First-principles data

| compound | space group | case | theory | result |
|---|---|---|---|---|
| monoclinic Ag2CdSiSe3Te | Cm | at p = 1 GPa | r2SCAN0 | calculated band gap Eg 2.1 eV |
| monoclinic SrSnSb2O8 | C2/m | - | SevenNet-l3i5 (machine-learned potential) | ΔHf -1.6 eV atom⁻¹ |
| RbAuF6 | R-3 | +1% biaxial strain in the (0001) plane | SevenNet-0 (machine-learned potential) | mean atomic volume 18 Å³/atom |
| tetragonal Sc2Ag2Cu2MgIn | P-4m2 | - | HSE06 | ΔHf -0.3 eV atom⁻¹ |
| SrAcFeO4 | I4mm | spins parallel | PBEsol | mean atomic volume 13 Å³/atom |
| cubic Kr | Fm-3m | - | MACE-MPA-0+D3(BJ) (machine-learned potential) | energy with respect to the hexagonal close-packed structure -1.17 meV per atom |
| CoPt2Ni9 | P-3m1 | -0.5% biaxial strain in the (0001) plane | PBEsol | density of electronic states g(E) within roughly 0.4 eV on either side of the Fermi level 1.429 states/eV per atom; spin polarization near the Fermi level -57.92 %; maximum spin magnetic moment on a single atom 1.875 μB; elastic strain energy 0.860 meV per atom; mean in-plane normal stress in the tension-positive convention -2.474 GPa |
| trigonal NaBaVF6 | P312 | (0001) biaxial strain, ε = +0.5% | sX-LDA | maximum spin magnetic moment on a single atom 1.925 μB |